DFT results

Q: What does DFT (PBEsol) give for orthorhombic Ti3CN2 (Immm, No. 71)?
A: The electronic density of states near the Fermi level (within about 0.4 eV) is 0.335 states/eV per atom.

Task: estimate the DFT (PBEsol) result for the (010) surface of Al3P2As (Imm2) (11.8 Å film).
Answer: IP 5.5 eV